Computed values

With vdW-DF3-opt1, we obtain for As$_3$PTe$_6$ (Cm) an energy of mixing from As2Te3 and P2Te3 in the R-3m structure of 3.026 meV/atom.